DFT results

Compound & Case & Functional & Remark & Result \\
\hline
XeF₂ adsorbed on the clean Cu(100) surface & coverage 0.99 per nm², reacted: split into Xe (on Cu) and 2 × F (on Cu), 2 Xe-F bonds opened & r2SCAN+rVV10 & - & net Bader charge on the adsorbate's original atoms -1.39 e; work function change on adsorption 0.14 eV \\
pristine Ta(110) & ordered monolayer of the phosphonic acid C6H2F5O3P (R-PO(OH)2 → RPO3H* + ½ H2, R = pentafluorophenyl), 3.26 molecules per square nanometre, with 2 in the computational cell & rev-vdW-DF2 & this kind of calculation missed its lab check; such changes were mostly too negative & change in work function on coating -1.17 eV \\